Simulation summary

formula, symmetry, case, method, remark, result
Si-P bond hydrolysis of SiF₃-PH₂ (cluster model of P-doped silicon) in water, -, "3 additional explicit water molecules, pure water, associative mechanism", LC-ωPBE-D3(BJ)/SMD//B3LYP-D4, this method missed its lab check, "free energy of intermediate 1 (adduct) at 25 °C with respect to the separated reactants 9.8 kJ mol⁻¹; relative Gibbs energy of the adduct INT2 (25 °C, separated reactants as zero) 8.9 kJ mol⁻¹; ΔG‡ of TS3 (step with 2 H transfers) with respect to the separated reactants at 25 °C 31.7 kJ mol⁻¹; Gibbs energy ΔG at 25 °C of the third intermediate (an adduct) referenced to infinitely separated reactants -6.1 kJ mol⁻¹; relative Gibbs energy of intermediate 4 (adduct, 25 °C, separated reactants taken as zero) -36.0 kJ mol⁻¹; G(TS5) − G(separated reactants) for Si–P scission and H transfer at 25 °C -24.8 kJ mol⁻¹"
β-silicon carbide, -, "Ni_Si, 3C polytype, charge 0, spin 1, about Cs symmetry, nucleus: Si with 4 C at 1.88 to 1.90 Å, 3.1 Å from the atom with the most spin, mean of 2 alike", HSE06, the isotropic part lacks core polarization, smallest-magnitude principal value of the ²⁹Si hyperfine tensor -7.44 MHz; intermediate-magnitude principal value of the ²⁹Si hyperfine tensor -8.06 MHz; ²⁹Si HF tensor principal value Aii (largest in magnitude) -9.33 MHz
HfO₂ (hafnium oxide), "Pca2₁, #29", "Oᵢ–Ti_Hf pair, charge +1, spin 1/2, about C1 symmetry, nucleus: O with 1 O at 1.31 Å, 1 Ti at 2.16 Å and 1 Hf at 2.22 Å, part of the defect and with the most spin", DD-PBE0 on HSE06 geometries, "this charge is never the stable one; the electron may be partly the host's own; the sign means little, as η is near 1", ¹⁷O quadrupole coupling constant -12.6 MHz
reaction AlH(CH₃)₂* → Al(CH₃)₂* + H* on Al/Ni-terminated NiAl(110) precovered with 2.4 (Cp) per nm², -, slab cell with a surface area of 1.64 nm², harmonic transition-state theory on optB88-vdW//rev-vdW-DF2, "the same calculation in rev-vdW-DF2 missed its lab check on clean surfaces' barriers; the layer rearranges into a higher form than its reference, and a lower one may exist; the search may have missed a lower arrangement of the layer; any barrier to entering the layer is left out", "log10(reaction probability per collision from the gas) at 300 °C, site blocking by the layer ignored 0.0"
O vacancy with 2 N in place of 2 O beside it near the interface of SiO2 on the polar faces of GaN, -, "a-SiO₂/GaN(0001) Ga-face, interface 1, 0.7 Å into the a-SiO₂", HISS, one site in one model; one charge is only metastable; the defect moves or rebonds away from this site; includes a wider rearrangement of the stack; the same calculation in HSE06 missed its lab check, (-1/-2) charge transition level above the VBM of GaN 4.50 eV
ZrN, Fm-3m, "Sc migration by the vacancy mechanism, on Zr's site, paired with a vacancy of Zr", optB86b-vdW on r²SCAN geometries, the same calculation in r2SCAN missed its lab check, activation energy of diffusion at a fixed vacancy concentration 4.45 eV
MoBr4 adsorbed on Mo(110) precovered with 10.7 NH per nm², -, 1.12 nm² cell, rev-vdW-DF2, an adsorbed state may be short-lived, Bader charge on the adsorbate (net) -0.93 e; adsorbate-induced work function change 2.09 eV; highest harmonic wavenumber of the adsorbate 211 cm⁻¹
amorphous In-Zn oxide (In:Zn = 5:1), -, "O atom (bonded to 3 In and 1 Zn; 3.69 Å from the defect) at an O vacancy (charge 0; the missing O was bonded to 3 In; nearest metals In at 1.5 Å, In at 1.9 Å, In at 2.7 Å, In at 2.8 Å and Zn at 2.9 Å)", LAK on r²SCAN geometries, "such values missed their lab check; a learned potential made the glass; the sign means little, as η is near 1", ¹⁷O C_Q 2.04 MHz
theta-alumina, -, "Mg_Al, at the Al site with 6 O neighbors (average distance 1.93 Å), spin moment 1 μB in the 0 charge state and 0 μB in the -1 charge state", DD-r²SCAN, from an extrapolated curve; such values missed their lab check, "Franck–Condon shift dFC in charge state 0, from the geometry of charge state -1 1.46 eV; electron–phonon coupling strength (Huang–Rhys factor) in charge state 0, from the geometry of charge state -1 23"
bare Pt(111) surface, -, "surface Pt atom (bonded to 9 Pt, and to Si of the adsorbate; 0.1 Å above the adsorbate-free surface's top heavy atom) beside the adsorbed product of the step SiH4 → SiH3* + H*, coverage 0.94 × 10¹⁴ cm⁻²", r²SCAN on r²SCAN+rVV10 geometries, the program warned about the relaxation's electronic state; the product may have lower forms, ground-state Bader charge of Pt -0.56 e; Bader charge of Pt with the core hole (hole charge included) -0.45 e
"amorphous multicomponent oxide with In, Ga and Zn cations in a mole ratio of 1:1:2", -, "O atom (bonded to 1 In and 2 Zn; 3.63 Å from the defect) at an O vacancy (charge +2; the missing O was bonded to 2 In, 1 Ga and 1 Zn; nearest metals In at 2.3 Å, Zn at 2.5 Å, Ga at 2.8 Å, In at 2.8 Å and Ga at 3.0 Å)", r²SCAN, such values missed their lab check; a learned potential made the glass, ¹⁷O C_Q 4.10 MHz; asymmetry parameter η of the electric field gradient tensor 0.35
diffusion of silicon atoms along the Σ9 coincidence-site-lattice symmetric tilt boundary (221)[1-10] in fcc rhodium, -, -, r²SCAN, this method missed its lab check, energy change on segregation from the lowest-energy site in bulk Rh (negative if energetically favourable) -0.55 eV
first intermediate in the aqueous cleavage of the Si-N bond of SiCl(OH)2-NHSiH3 (a cluster model of nitride with leftover Cl) by HF2⁻ with NH4⁺, -, "3 further explicit waters, etchant at 1 mol/L, its parts already together, associative path; at this point: adduct", B3LYP-D4/C-PCM, -, Si–N(leaving group) distance 1.746 Å; silicon–fluorine distance in the new bond 1.737 Å; new bond–leaving group bond angle 90 deg
amorphous Ga-Zn oxide (Ga:Zn = 1:1), -, metal with the most spin at an O vacancy holding one H (charge 0; with one electron trapped on metals), LAK on r²SCAN geometries, not checked against measurements; a learned potential made the glass; the isotropic part lacks core polarization; such forms are almost never the stable ones; some sites may ionize in a larger cell, mean isotropic ⁶⁹Ga HFC over 24 sites where that is Ga 2421 MHz; minimum isotropic hyperfine coupling constant of ⁶⁹Ga over 24 sites where that is Ga 687 MHz; maximum ⁶⁹Ga A_iso over 24 sites where that is Ga 4533 MHz; scatter (1σ) of the isotropic ⁶⁹Ga hyperfine coupling over 24 sites where that is Ga 1022 MHz
RuSi (ruthenium monosilicide), "Pm-3m, #221", "antimony diffusing by the vacancy mechanism, Si-substitutional, in a pair with V_Si, rich limits at Δμi = 0 or zero vacancy formation energy, whichever is reached first, without other compounds", r²SCAN, this method missed its lab check; diffusion in real samples may be far faster, diffusion activation energy at the equilibrium vacancy concentration under Ru-rich conditions 2.26 eV; diffusion activation energy at the equilibrium vacancy concentration under Si-rich conditions 2.53 eV
diffusion of the pair of substitutional B and a vacancy on Si sites along the (211) twin boundary in C11b MoSi2, -, -, r²SCAN, not checked against measurements; may depend on the cell's width, "migration activation energy Ea,m parallel to [1-20] 1.52 eV; migration activation energy Ea,m parallel to [21-5] 1.52 eV; minimum migration barrier over directions, relative to the bulk value 0.90 eV"
low quartz (silica), -, "V_Si–Zr_Si pair, minimum-energy configuration at every charge state", r²SCAN, not checked against measurements, "relaxation volume ΔV_rel of the 0 charge state 4.8 Å^3; slope of the defect formation energy versus biaxial strain in the (001) plane (tensile positive) for charge state 0 -66 meV/%; strain derivative of the defect formation energy for uniaxial stress along [100] (tensile strain positive), charge state 0, minimum over defect orientations -52 meV/%; strain derivative of the defect formation energy for uniaxial stress along [100] (tensile strain positive), charge state 0, maximum over defect orientations -11 meV/%"
reaction MoH(NH3)Cp2* → Mo(NH3)Cp2* + H* on Mo/N-terminated β-Mo2N(001), -, -, RPBE//rev-vdW-DF2, "an adsorbate's ring lies on the surface, and has nearly left its metal", energy barrier for the surface reaction from the adsorbed initial state 0.28 eV
"thermal ALD of Al3Ta on Al-terminated Al3Ta(110) from Ta((CH3)3CN)(N(CH3)2)3, then AlH(CH3)2", -, "doses: 10 Pa for 2 s then 100 Pa for 10 s, with 5 s purges", a mean-field microkinetic model on optB88-vdW//rev-vdW-DF2 (worse than guessing on published processes), "this model missed its lab check; growth from the precursor alone may be false; the model has no sink for the precursor's carbon, so any that stays limits growth; some by-products' volatility is assumed; the cycles deposit an excess of the co-reactant's metal, with solid AlN favoured; the co-reactant alone keeps depositing its own metal", net Ta deposition per ALD cycle at 300 °C 0.027 atoms/nm²
"amorphous multicomponent oxide with In, Ga and Zn cations in a mole ratio of 2:1:1", -, "O atom (bonded to 2 In and 1 Ga; 3.73 Å from the defect) at interstitial H (charge -1; as a hydroxyl; nearest metals Ga at 2.2 Å, Zn at 2.3 Å, In at 2.4 Å, In at 3.0 Å and In at 3.0 Å)", r²SCAN, "such values missed their lab check; a learned potential made the glass; it may ionize in a larger cell; metals trap two of the electrons, and in HSE06 such forms are almost never as stable as charge +1", ¹⁷O C_Q 3.64 MHz; asymmetry parameter η of the electric field gradient tensor 0.44
GaAs (space group F-43m) doped with 6.9×10²⁰ cm⁻³ Y occupying 3.12% of the Ga sublattice, -, "neutral dopants on a regular lattice, r2SCAN cell of the dopant-free crystal, SOC off", r²SCAN, not checked against measurements, ratio of free-carrier concentration in the host bands to dopant concentration 0.00
the reaction Ir(EtCp)(cod)* → Ir(cyclo[CCH2CH2CHCHCH2CH2CH])(EtCp)* + H* on Ir(111) precovered with 5.6 CO per nm², -, "1.61 nm² cell, cod: 1,5-cyclooctadiene", harmonic transition-state theory on RPBE//rev-vdW-DF2, "the barrier may be too high, as the path starts above the reactants' lowest state; may be too fast, as any rise to the separated fragments isn't counted; the reactant is unbound in this method, so this means little", log₁₀ of the forward rate constant kf (s⁻¹) at 200 °C -8.2; log₁₀ of the forward rate constant kf (s⁻¹) at 300 °C -4.6; log₁₀ of the forward rate constant kf (s⁻¹) at 400 °C -2.0
reaction Rh(CO)* → Rh* + CO* on Si-terminated MnP-type RhSi(011) (axes b < a < c) precovered with 15.2 Si per nm², -, slab cell with a surface area of 1.58 nm², rev-vdW-DF2, this method missed its lab check on clean surfaces' barriers; the surface itself rearranges; the top lies below the separated reactants or products, "energy barrier for the surface reaction from the adsorbed initial state 0.97 eV; reverse barrier height, Eb,rev, from products at infinite separation on the surface -0.07 eV"
perovskite compound GdScO₃, -, "(111)-oriented film under 0% biaxial strain, space group P21/c, pseudocubic axes with a ≤ b ≤ c, single domain, 0 K, constant strain", PBEsol, not checked against measurements; functionals give different space groups, smallest eigenvalue of the static dielectric tensor 23.9; intermediate principal static relative permittivity 30.8; static relative permittivity εr (maximum principal value) 33.6
amorphous indium gallium oxide with an atomic In:Ga ratio of 1:2, -, "O atom (bonded to 3 Ga at 1.83 to 1.88 Å), quenched sample no. 5, free of defects", LAK on r²SCAN geometries, such values missed their lab check; a learned potential made the glass, ¹⁷O C_Q 5.01 MHz
GaAl3P4, P-43m, "Rh on Ga's site, an ordered alloy", HSE06, less sure for a partly filled d or f shell; a charge may not be stable, (1+/2+) charge transition level above the VBM 0.12 eV; (1+/2+) charge transition level below the CBM 2.18 eV; (2-/1-) charge transition level above the VBM 2.30 eV; (2-/1-) charge transition level below the CBM 0.01 eV
germanium-I, -, "Ag_Ge, at the measured lattice, charge -2, spin 1/2, about Cs symmetry, nucleus: Ge with 4 Ge at 2.44 to 2.46 Å, 2.44 Å from the atom with the most spin, mean of 2 alike", HSE06, probably depends on the cell's size; sensitive to the k-mesh; the isotropic part lacks core polarization, smallest-magnitude principal value of the ⁷³Ge hyperfine tensor -4.17 MHz; ⁷³Ge principal hyperfine coupling constant of intermediate magnitude -4.76 MHz; ⁷³Ge principal hyperfine coupling constant (largest in magnitude) -8.93 MHz
amorphous gallium zinc oxide with an atomic Ga:Zn ratio of 1:2, -, "O atom (bonded to 1 Ga and 3 Zn; 3.14 Å from the defect) at an O vacancy holding one H (charge +1; as H on metal; the missing O was bonded to 1 Ga and 3 Zn; nearest metals Ga at 1.9 Å, Zn at 2.0 Å, Zn at 2.5 Å, Zn at 2.6 Å and Zn at 3.5 Å)", r²SCAN, "not checked against measurements; a learned potential made the glass; without the cell's charged background, about 0.2 eV higher per unit of positive charge; with the core hole its sign may differ", "initial-state O 1s core-level binding energy shift relative to the O average in the defect-free film 0.00 eV; O 1s BE shift (initial state only, same atom, defective minus pristine) -0.09 eV"
zinc blende ZnSe, "F-43m, #216", "Li_Zn–Al_Zn pair, charge 0, Cs symmetry, atom: the defect's Li, with 4 Se as neighbours", r²SCAN, -, on-site IFC along the stiffest principal axis (rest of the lattice fixed) 3.78 eV/Å²; on-site force constant along the intermediate principal axis (all other atoms fixed) 3.72 eV/Å²; self-force constant along the softest principal axis with the rest of the lattice frozen 3.18 eV/Å²
gaseous MnI3, -, name: manganese triiodide, binary-encounter-Bethe (BEB) theory on G0W0 levels//ωB97X-D3(BJ), not checked against measurements; spin-contaminated, total cross section for ionization by electron impact at 70 eV 19.3 Å²; total cross section for ionization by electron impact at 100 eV 17.9 Å²; total cross section for ionization by electron impact at 200 eV 13.4 Å²; total cross section for ionization by electron impact at 500 eV 7.65 Å²; total cross section for ionization by electron impact at 1000 eV 4.59 Å²
a shorted capacitor of wurtzite Al0.67Sc0.33N (0001) between Ti-ended TiN(111) electrodes, -, "8 cation planes thick, ordered alloy with zigzag chains of the rarer cation, rock-salt TiN strained to fit the film, single domain, with Si in place of all the outermost cations at its top interface", LDA on r²SCAN+rVV10 geometries, "not checked against measurements; the electrode is strained by up to 5.6%; an interface reacted; carriers spilled into the film in r2SCAN+rVV10, so barriers and fields reflect a pinned band edge, not the interface", "ΔΦBn (mean of top and bottom interfaces, up minus down polarization) 0.45 eV"
"tin-doped ZrO₂ in the polar Pca2_1 phase, Sn on 6.25% of cation sites", -, "uniform switching through the tetragonal structure, (001) film, ε_biax = -2%, one quasirandom Zr₃₀Sn₂O₆₄ cell", r²SCAN+rVV10, this method missed its lab check; real films switch at far lower fields, forward intrinsic coercive field (maximum-slope estimate from the switching path) 11.2 MV/cm; backward intrinsic coercive field (maximum-slope estimate from the switching path) 12.0 MV/cm